First-principles data

Calculations on 3C-carborundum (+1% biaxial strain in the (001) plane) with PBEsol yield a static permittivity of 10.5. In experiments on unstrained SiC (3C, F-43m), the static permittivity is 9.7 (298 K).

With PBEsol, we obtain for ordered Sn0.2Si0.8C (Imm2) (-0.5% biaxial strain in the (001) plane) (remark: doubtful) a static permittivity of 11.2.

With PBEsol, we obtain for ZrO2 (P42/nmc) a static permittivity of 50.0. Experimentally, it has a static permittivity of 26 (tetragonal, ceramic, 298 K, at 100 kHz).

With PBEsol, we obtain for K2PdC2 (P-3m1) (-0.75% biaxial strain in the (10-10) plane) a static permittivity of 11.6.

With PBEsol, we obtain for TiGeO4 (P2_1/c) (-4.5% uniaxial strain along [100]) (remark: doubtful) a static permittivity of 126.2.

Calculations on BiYO2Te (I4mm) (+0.8% uniaxial strain along [100]) with PBE+D3(BJ) yield a static permittivity of 50.5.

With PBE+D3(BJ), we obtain for anhydrous lithium hydroxide (LiOH) (P4/nmm) a static permittivity of 7.1.

Calculations on LaH2F (P6/mmm) with r2SCAN yield a static permittivity of 13.2.

With LDA, we obtain for vacancy-ordered double perovskite potassium bromoplatinate (remark: doubtful) a static permittivity of 10.1.

With PBE, we obtain for strontium pyrotantalate (Sr2Ta2O7) (Fd-3m) (on the lattice of Ca2Ta2O7) a static permittivity of 47.1.

With PBE, we obtain for H4PF (P6_3mc) a static permittivity of 40.2.

With PBEsol, we obtain for ordered Sc0.5In0.5N (R-3m) (-0.75% uniaxial strain along [0001]) a static permittivity of 42.0.

Calculations on cubic cadmium(II) telluride (at 2 GPa) with PBEsol (remark: doubtful) yield a static permittivity of 11.5. In experiments on CdTe (zincblende, F-43m) at ambient pressure, the static permittivity is 10.2 (300 K).

Calculations on α-aluminium oxide with PBEsol yield a static permittivity of 10.2. In the lab, it shows a static permittivity of 9.9 (α, ceramic, at 1 GHz).

With PBEsol, we obtain for lithium antimony hexafluoride (LiSbF6) (R-3) a static permittivity of 5.1.

Calculations on NaCl-type strontium monotelluride (-3.6% biaxial strain in the (111) plane) with PBEsol yield a static permittivity of 11.2.